Computed values

rhombohedral Pb8SSe3Te4 in #166, Cl(Se), 1 in 6 by BLYP -> calculated largest energy gap near the Fermi level 0.573 eV, calculated ε(lowest unoccupied) − ε(highest occupied) 0.000 eV